Simulation summary

Ca₄N₂Cl in R3̄m was studied in r2SCAN+rVV10, where its K_0 equals 48 GPa.

Fe₁₁Si₅ in Pm3̄m was studied in r²SCAN, where its K_0 equals 230 GPa.